interstitial O near the interface of amorphous HfO2 on amorphous In3GaZn2O8, 1.8 Å into the amorphous In3GaZn2O8 from interface 1, bonded to 1 Hf + 1 In + 1 O at charge +2, bonded to 2 Hf + 1 Zn at charge -2 by HSE06 (remark: one site in one model; the glass itself may hold the carrier; its depth differs with its charge; this method missed its lab check) → trap energy ET − EV for the 0/-2 transition, with respect to the a-HfO2 valence band 1.97 eV, trap depth below the conduction band of amorphous HfO2, 0/-2 transition 3.59 eV
splitting of CH3C(CH2)(CH3)N* into CH3C(CH3)N* and CH2* on the Mo3Si(110) surface with silicon as the outermost layer by r2SCAN+rVV10//rev-vdW-DF2 (remark: not checked against measurements) → surface reaction energy ΔE, each adsorbate in its own cell 0.58 eV
cubic Ru (space group Fm-3m), Ta_Ru at the ISF on the (111) plane, ΔE = E(site) − E(bulk site) by r2SCAN (VASP) (remark: not checked against measurements) → relative energy of the site with local hexagonal stacking at a distance of 1.1 Å from the middle of the fault 0.213 eV, E_seg (cubic stacking, 3.2 Å from the fault midplane) 0.053 eV, E_seg (cubic stacking, 5.4 Å from the fault midplane) -0.047 eV, E_seg (cubic stacking, 9.8 Å from the fault midplane) 0.003 eV
amorphous SiO2 with an orthorhombic Hf0.5Zr0.5O2(100) overlayer, O atom (bonded to 2 Hf at 2.09 to 2.10 Å and 1 Zr at 2.21 Å; 2.5 Å from the defect's centre; 5.5 Å into the orthorhombic Hf0.5Zr0.5O2 from the interface) at an O vacancy (charge +2; 3.0 Å into the orthorhombic Hf0.5Zr0.5O2 from the interface) in a stack by r2SCAN ΔSCF on HSE06 geometries (remark: atoms' shifts narrowly missed their lab check; one small model of the interface; the alloy is an ordered stand-in) → core-level O 1s binding-energy shift (relative to the mean line inside the orthorhombic Hf0.5Zr0.5O2 without the defect) 0.51 eV
α-Al2O3, Al vacancy (V_Al), μ_tot(q = -2) = 1 μB, μ_tot(q = -3) = 0 μB by HSE06 (remark: the carrier changes its orbital on the way; such barriers missed their lab check, and real ones can be far lower) → hole capture barrier from Marcus theory (initial charge state -3) 0.07 eV
cubic Al (space group Fm-3m), substitutional-interstitial Mo-O pair (Mo on the Al site), 108-atom host supercell by PBEsol on rescaled r2SCAN geometries (remark: not checked against measurements; takes r2SCAN's k-mesh correction, which is too large for this functional; may not be converged with the k-mesh) → Eb of the most stable configuration found (Eb > 0 for attraction) 0.088 eV
single gas-phase pair of neutral F and Lu atoms, lowest state found, impact parameter b = 0, vs. Ecm by scalar-relativistic MP2 (remark: not checked against measurements) → turning-point distance for a collision energy of 1 eV 1.384 angstrom, turning-point distance for a collision energy of 3 eV 1.348 angstrom, turning-point distance for a collision energy of 10 eV 1.254 angstrom, turning-point distance for a collision energy of 30 eV 1.099 angstrom, turning-point distance for a collision energy of 100 eV 0.879 angstrom, turning-point distance for a collision energy of 300 eV 0.685 angstrom
a-In-Ga-O (cation ratio In:Ga = 3:1), O atom (bonded to 3 Ga; 3.38 Å from the defect) at interstitial H (charge +1; as a hydroxyl; nearest metals In at 2.4 Å, Ga at 2.6 Å, In at 2.7 Å, In at 2.9 Å and Ga at 3.2 Å) by LAK on r2SCAN geometries (remark: such values missed their lab check; a learned potential made the glass) → ¹⁷O quadrupole coupling constant (C_Q) 3.07 MHz
XeF2 on Si(100)-(2×1) with each dimer atom capped by a single H, molecular adsorption, coverage 0.85 nm⁻² by ωB97M-V//r2SCAN+rVV10 (remark: not checked against measurements; at best metastable, as a reacted form is lower in r2SCAN+rVV10) → E_slab+ads − E_slab − E_ads,free -0.26 eV
gaseous NbCl4(NH3), name: amminetetrachloroniobium by ωB97M-V//ωB97X-D3(BJ) (remark: not checked against measurements) → adiabatic ionization potential 7.51 eV
a-SiO2 (4.1 OH/nm²), bis(cyclopentadienyl)dimethylhafnium adsorbed on a full inhibitor layer of butylphosphonic acid (bound by BuPO3H2 + OH* → PC4H10O3* + H2O; 3.4 per nm²), simulation cell cross-section 1.45 nm² by transition-state theory on ωB97M-V//r2SCAN+rVV10 (remark: not checked against measurements; one patch of a glass that a learned potential made; the slab has a lower form; with estimated vibrations) → Arrhenius activation energy of molecular desorption at 250 °C 0.76 eV, common logarithm of k_des in s⁻¹ for the molecularly adsorbed species leaving intact at 150 °C 8.7, common logarithm of k_des in s⁻¹ for the molecularly adsorbed species leaving intact at 250 °C 10.5, common logarithm of k_des in s⁻¹ for the molecularly adsorbed species leaving intact at 350 °C 11.6
single gas-phase pair of neutral S and Fe atoms, most stable electronic state found, E = 0 for the dissociated atoms by scalar-relativistic Hartree-Fock (remark: not checked against measurements) → interaction energy at a separation of 1.8 Å 0.647 eV
the aqueous equilibrium [Fe(H2O)6]³⁺ + C2H3N3 ⇌ [Fe(C2H3N3)(H2O)5]³⁺ + H2O, ligand, in any protonation state: 1,2,3-triazole by ωB97M-V/C-PCM//B3LYP-D4 with no outer waters (remark: the same calculation in ωB97M-V/SMD missed its lab check) → lg K for complex formation at 25 °C 4.0
Ir(111)-(2×2) with 0.25 ML of O in fcc sites, F atom (in a molecule with no bond to the surface; bonded to Cl; F-Cl 1.66 Å) of intact adsorbed ClF3, areal coverage of 0.98 per square nanometer by r2SCAN+rVV10 (remark: partly dissociated, with a bond stretched by over 18%; at best metastable, as a reacted form is lower) → z coordinate relative to the highest non-hydrogen atom of the slab without adsorbate 2.7 angstrom
tetragonal P42/nmc phase of Hf0.5Zr0.5O2 with Y (12.5% of cation sites) and Ge (6.25% of cation sites), charge-balanced by vacancies on 3.12% of the O sublattice, fully relaxed Hf13Zr13Y4Ge2O62 supercell, one special quasi-random structure by r²SCAN (remark: not checked against measurements) → shortest axis of the pseudocubic unit cell 5.101 angstrom, intermediate edge length of the pseudocubic cell 5.123 angstrom, longest pseudocubic axis 5.178 angstrom
4H-SiC (space group P6_3mc), In incorporated on the C sublattice (In_C), 4H polytype, -1 charge state at the carbon h site by r²SCAN → off-centre shift of indium relative to the lattice site 0.01 angstrom